Computed values

Compound & Symmetry & System & Functional & Result \\
\hline
MoS$_2$ & - & knocked-on sulfur atom, 2H stacking, CN = 3 (Mo), 150-atom cell, 0 K, cell parameters from r2SCAN+rVV10, launched in the [-0.18 -0.82 1 0.12] direction, 50° off the nearest bond, miss distance 0.8 Å from the Mo atom 3.9 Å in front & r2SCAN molecular dynamics & max. KE of any other atom (E$_{PKA}$ = 6.91 eV) 1.2 eV; max. KE of any other atom (E$_{PKA}$ = 9.95 eV) 1.1 eV; max. KE of any other atom (E$_{PKA}$ = 11.9 eV) 1.1 eV; max. KE of any other atom (E$_{PKA}$ = 14.3 eV) 2.3 eV; max. KE of any other atom (E$_{PKA}$ = 17.2 eV) 2.0 eV; max. KE of any other atom (E$_{PKA}$ = 20.6 eV) 2.7 eV \\
WSe$_2$ & - & knocked-on selenium atom, 2H stacking, CN = 3 (W), 150-atom cell, 0 K, cell parameters from r2SCAN+rVV10, launched in the [-0.18 -0.82 1 0.12] direction, 50° off the nearest bond, miss distance 0.8 Å from the W atom 4.1 Å in front & r2SCAN molecular dynamics & max. KE of any other atom (E$_{PKA}$ = 6.91 eV) 1.0 eV; max. KE of any other atom (E$_{PKA}$ = 9.95 eV) 1.1 eV; max. KE of any other atom (E$_{PKA}$ = 14.3 eV) 1.7 eV; max. KE of any other atom (E$_{PKA}$ = 17.2 eV) 2.4 eV; max. KE of any other atom (E$_{PKA}$ = 20.6 eV) 3.4 eV; max. KE of any other atom (E$_{PKA}$ = 24.8 eV) 4.5 eV \\
AlN & P6$_3$mc & knocked-on aluminum atom, wurtzite, coordinated by 4 N, 192-atom supercell at 0 K, recoil direction about 3° from [0001] and 3° from the direction to a bonded neighbor, impact parameter 0.1 Å with the N atom 1.9 Å ahead & r2SCAN molecular dynamics & max. KE of any other atom (E$_{PKA}$ = 35.7 eV) 23.4 eV; max. KE of any other atom (E$_{PKA}$ = 42.8 eV) 28.9 eV; max. KE of any other atom (E$_{PKA}$ = 51.4 eV) 35.6 eV; max. KE of any other atom (E$_{PKA}$ = 61.6 eV) 43.7 eV; max. KE of any other atom (E$_{PKA}$ = 74 eV) 53.7 eV; max. KE of any other atom (E$_{PKA}$ = 88.7 eV) 65.6 eV \\
HfO$_2$ & - & knocked-on hafnium atom, m-phase (baddeleyite), a < b < c, β = 99°, 7 oxygen neighbours, supercell of 192 atoms at 0 K, launched along [-0.6 -0.44 1], 25° from pointing at a bonded neighbour, closest approach of the path line 0.9 Å to the O atom 2.0 Å ahead & r2SCAN molecular dynamics & max. KE of any other atom (E$_{PKA}$ = 35.7 eV) 7.7 eV; max. KE of any other atom (E$_{PKA}$ = 42.8 eV) 9.9 eV; max. KE of any other atom (E$_{PKA}$ = 51.4 eV) 12.4 eV \\